When MoNbSe₄ (P6̄m2) is calculated with r²SCAN+rVV10, the largest atomic moment is 0.47 μB, the magnetisation is 0.00 T, the size of the spin polarisation at Fermi level is 0.00 % and the lead of parallel spins over the best other order is -16 meV per magnetic atom.
When NiLiN (P4/mmm) is calculated with DFT-r2SCAN, the largest atomic moment is 0.66 μB, the magnetisation is 0.00 T, the size of the spin polarisation at Fermi level is 0.00 % and the lead of parallel spins over the best other order is -12.7 meV per magnetic atom.
We ran r²SCAN+rVV10 on Mg₂Eu₂Ca₂N (I4₁/amd) and found that its largest atomic moment is 6.65 μB, its magnetisation is 0.89 T, its size of the spin polarisation at Fermi level is 46 % and its lead of parallel spins over the best other order is 18 meV per magnetic atom.
When Cd₃Pt(H₂PO₃)₈·4H₂O (P1) is calculated with r²SCAN+rVV10 (remark: the magnetic order is undecided), the largest atomic moment is 1.32 μB, the magnetisation is 0.04 T and the lead of parallel spins over the best other order is 0.0 meV per magnetic atom.
We ran r²SCAN+rVV10 on Ti4ZnBi2 (I4/mcm) and found that its largest atomic moment is 0.90 μB, its magnetisation is 0.40 T, its size of the spin polarisation at Fermi level is 29 % and its lead of parallel spins over the best other order is 13 meV per magnetic atom.
We ran DFT-r2SCAN on Ni₂CoSc₄ (I4/mmm) and found that its largest atomic moment is 1.35 μB, its magnetisation is 0.16 T, its size of the spin polarisation at Fermi level is 32 % and its lead of parallel spins over the best other order is 17 meV per magnetic atom.
When CoMn (Pm3̄m) is calculated with DFT-r2SCAN, the largest atomic moment is 3.02 μB, the magnetisation is 2.05 T, the size of the spin polarisation at Fermi level is 85 % and the lead of parallel spins over the best other order is 48 meV per magnetic atom.
We ran DFT-r2SCAN on Mn₄TlS₈ (R3̄m) (remark: the magnetic order is undecided) and found that its largest atomic moment is 3.35 μB, its magnetisation is 0.49 T, its size of the spin polarisation at Fermi level is 100 % and its lead of parallel spins over the best other order is 1 meV per magnetic atom.
We ran DFT-r2SCAN on RhFe₁₄Mn (Cmmm) and found that its largest atomic moment is 3.46 μB, its magnetisation is 2.54 T, its size of the spin polarisation at Fermi level is 58 % and its lead of parallel spins over the best other order is 14 meV per magnetic atom.
We ran DFT-r2SCAN on MnCa₄₈Ge₇O₆₄ (Fm3̄m) (remark: the magnetic order is undecided) and found that its largest atomic moment is 2.63 μB and its magnetisation is 0.02 T.
We ran r²SCAN+rVV10 on FeB₁₂S₁₁O₅₄ (P1) (remark: the magnetic order is undecided) and found that its largest atomic moment is 1.21 μB, its magnetisation is 0.03 T and its lead of parallel spins over the best other order is 0.0 meV per magnetic atom.
We ran DFT-r2SCAN on HoCo2Ga3 (Cmcm) (remark: 4f moments left out) and found that its largest atomic moment is 0.83 μB, its magnetisation is 0.00 T, its size of the spin polarisation at Fermi level is 0.00 % and its lead of parallel spins over the best other order is -12 meV per magnetic atom.
We ran DFT-r2SCAN on Magnéli phase V₄O₇ and found that its largest atomic moment is 1.29 μB, its magnetisation is 0.64 T, its size of the spin polarisation at Fermi level is 100 % and its lead of parallel spins over the best other order is 28 meV per magnetic atom.
When GaCo₃Zr₂ (P6₃/mmc) is calculated with DFT-r2SCAN, the largest atomic moment is 1.58 μB, the magnetisation is 0.00 T, the size of the spin polarisation at Fermi level is 0.00 % and the lead of parallel spins over the best other order is -16 meV per magnetic atom.
Measurements on SnHfCo2 (Fm-3m) find a saturation moment per atom of 0.388 μB (at 4.2 or 5 K). We ran DFT-r2SCAN on Heusler SnHfCo₂ (Fm3̄m) and found that its largest atomic moment is 1.23 μB, its magnetisation is 0.39 T, its size of the spin polarisation at Fermi level is 100 % and its lead of parallel spins over the best other order is 126 meV per magnetic atom.
When Ac5Rh2O12 (C2/m) is calculated with DFT-r2SCAN (remark: the magnetic order is undecided), the largest atomic moment is 0.70 μB, the magnetisation is 0.11 T, the size of the spin polarisation at Fermi level is 100 % and the lead of parallel spins over the best other order is -4 meV per magnetic atom.
We ran DFT-r2SCAN on WCe₂C₂ (P4₂/mnm) (remark: the magnetic order is undecided) and found that its largest atomic moment is 0.46 μB, its magnetisation is 0.00 T, its size of the spin polarisation at Fermi level is 0.00 % and its lead of parallel spins over the best other order is -2 meV per magnetic atom.
We ran DFT-r2SCAN on antiperovskite NiMn₃N and found that its largest atomic moment is 3.08 μB, its magnetisation is 0.00 T, its size of the spin polarisation at Fermi level is 0.00 % and its lead of parallel spins over the best other order is -42 meV per magnetic atom.
When Ru₂ZnBa₃O₉ (P6₃/mmc) is calculated with DFT-r2SCAN, the largest atomic moment is 1.41 μB, the magnetisation is 0.00 T and the lead of parallel spins over the best other order is -83 meV per magnetic atom.
When Ba3US7 (Imm2) is calculated with DFT-r2SCAN (remark: the magnetic order is undecided), the largest atomic moment is 1.91 μB and the magnetisation is 0.08 T.
We ran DFT-r2SCAN on Ce3GaC (Pm-3m) and found that its largest atomic moment is 0.68 μB, its magnetisation is 0.23 T, its size of the spin polarisation at Fermi level is 40 % and its lead of parallel spins over the best other order is 19 meV per magnetic atom.
We ran r²SCAN+U on NiMg₃O₄ (R3̄m) (remark: the magnetic order is undecided) and found that its largest atomic moment is 1.69 μB, its magnetisation is 0.31 T and its lead of parallel spins over the best other order is 0.0 meV per magnetic atom.
We ran r²SCAN+rVV10 on TcIn₃₆Te₁₇Se₁₈ (P3m1) (remark: the magnetic order is undecided) and found that its largest atomic moment is 2.66 μB, its magnetisation is 0.02 T and its lead of parallel spins over the best other order is -1 meV per magnetic atom.
When Ga₁₂NiCe₂ (P4/nbm) is calculated with DFT-r2SCAN, the largest atomic moment is 0.97 μB, the magnetisation is 0.00 T, the size of the spin polarisation at Fermi level is 0.00 % and the lead of parallel spins over the best other order is -4 meV per magnetic atom.
When MgCuO₂ (C2/m) is calculated with r²SCAN+rVV10, the largest atomic moment is 0.66 μB, the magnetisation is 0.00 T and the lead of parallel spins over the best other order is -8 meV per magnetic atom.
We ran DFT-r2SCAN on Al₄FeTh (Cmcm) and found that its largest atomic moment is 1.69 μB, its magnetisation is 0.00 T, its size of the spin polarisation at Fermi level is 0.00 % and its lead of parallel spins over the best other order is -39 meV per magnetic atom.
We ran DFT-r2SCAN on Be₈RhMg₆LiSi₁₆P₃₂ (P1) and found that its largest atomic moment is 0.56 μB, its magnetisation is 0.00 T and its lead of parallel spins over the best other order is -6.4 meV per magnetic atom.
We ran DFT-r2SCAN on Co₃Mn₂Si (P6₃/mmc) and found that its largest atomic moment is 3.73 μB, its magnetisation is 1.99 T, its size of the spin polarisation at Fermi level is 48 % and its lead of parallel spins over the best other order is 53 meV per magnetic atom.
We ran r²SCAN+U on Ca3InV4(PO4)8 (Cm) (remark: the magnetic order is undecided) and found that its largest atomic moment is 1.46 μB, its magnetisation is 0.10 T and its lead of parallel spins over the best other order is 0.0 meV per magnetic atom.
We ran DFT-r2SCAN on CuPt3(SO4)4 (P-1) (remark: the magnetic order is undecided) and found that its largest atomic moment is 0.67 μB, its magnetisation is 0.03 T and its lead of parallel spins over the best other order is -2 meV per magnetic atom.
We ran r²SCAN+rVV10 on HgMg₅Sc₆ (Cmmm) (remark: the magnetic order is undecided) and found that its largest atomic moment is 0.21 μB, its magnetisation is 0.05 T, its size of the spin polarisation at Fermi level is 19 % and its lead of parallel spins over the best other order is 3 meV per magnetic atom.
We ran HSEsol on VSc₁₆Ca₇Se₃₂ (C2/m) (remark: the magnetic order is undecided) and found that its largest atomic moment is 2.59 μB and its magnetisation is 0.03 T.